ordered Cd$_{0.6}$Mg$_{0.4}$S$_{0.2}$Te$_{0.8}$ in R3m by PET-OMAD-S+D3(BJ) (machine-learned potential) -> volume per atom 31 Å3/atom
Li$_{2}$TiN$_{2}$ in P$\bar{3}$m1 by DD-RSH-CAM -> calculated E$_{g}$^dir 3.033 eV
MgMn$_{2}$O$_{3}$ in Immm by r2SCAN+rVV10 (remark: not the ground state) -> volume per atom 10 Å3/atom
Ta$_{2}$Nb$_{2}$CN in P3m1, -1% biaxial strain in the (0001) plane by r2SCAN meta-GGA -> wavenumber of the lowest-lying optical phonon at the Brillouin zone centre (negative if imaginary) 74.17 cm^-1
ordered Mg$_{0.4}$Cd$_{0.2}$Zn$_{0.4}$O in R$\bar{3}$m, -0.75% uniaxial strain along [1-100] by GGA-PBEsol -> E(ε) − E(0) 0.423 meV per atom, longitudinal stress in uniaxial tension (+) or compression (−) -1.591 GPa
ordered Ba$_{2}$Zn$_{2}$Si$_{0.5}$Ge$_{0.5}$Pb in Imm2 by SG4 -> formation energy from the elements -0.4 eV per atom
ordered K$_{0.5}$Na$_{0.5}$InSi in P4mm by HSE06 hybrid DFT -> volume per atom 27 Å3/atom
In$_{3}$AlNP$_{3}$ in Cm, +3.6% shear strain between [001] and [010] by GGA-PBEsol -> E(ε) − E(0) 3.297 meV per atom, σ$_{shear}$ 1.405 GPa